complexation reaction [Ru(H₂O)₆]³⁺ + C₆H₄O₂²⁻ = [Ru(C₆H₄O₂)(H₂O)₄]⁺ + 2 H₂O in water, ligand, in any protonation state: catecholate by r2SCAN-D4/SMD//B3LYP-D4 with 12 explicit outer waters (remark: the same calculation in ωB97M-V/SMD missed its lab check; the method's mean absolute error on like measurements is 1.9 log units) => lg K for complex formation at 25 °C 23.2
aqueous binding of C₆H₄O₂²⁻ to [Sr(H₂O)₉]²⁺ yielding [Sr(C₆H₄O₂)(H₂O)₆] + 3 H₂O, ligand, in any protonation state: catecholate by PBE0-D3(BJ)/SMD//B3LYP-D4 with 12 explicit outer waters (remark: the same calculation in ωB97M-V/SMD missed its lab check; the method's mean absolute error on like measurements is 2.2 log units) => lg K for complex formation at 25 °C 9.6